DFT results

Formula & Space group & System & Functional & Remark & Result \\
\hline
hexagonal TaSi$_2$ & - & - & r²SCAN & - & superconducting temperature at other mu star (0.10) 0.72 K; superconducting temperature at other mu star (0.16) 0.00 K \\
chalcopyrite GaAs$_{0.5}$P$_{0.5}$ & - & free holes & r2SCAN with spin–orbit coupling & - & highest power factor over relaxation time (with a coefficient of at least 100 microvolt per K, 300 K) 8.8 ×10¹⁰ W/(m K² s); highest power factor over relaxation time (with a coefficient of at least 100 microvolt per K, 600 K) 36 ×10¹⁰ W/(m K² s) \\
BaPtO2 & Cmcm & - & r2SCAN with spin–orbit coupling & The undoped crystal's own electrons and holes change the coefficient by 10 μV/K or more up to 10¹⁸ per cm³ at 900 K, and the second set's often at heavier doping and lower temperature too. Those values hang on the gap, and on giving electrons and holes the same relaxation time. r2SCAN usually makes a gap too narrow. HSE06 gives these bands a gap of 1.85 eV & undoped Seebeck coefficient with scattering by density of states (600 K) -808 μV/K; undoped Seebeck coefficient with scattering by density of states (900 K) -507 μV/K \\
ReTe2Cl12 & P-1 & - & r2SCAN+rVV10 & - & isochoric specific heat at 298 K 0.402 J/(g K) \\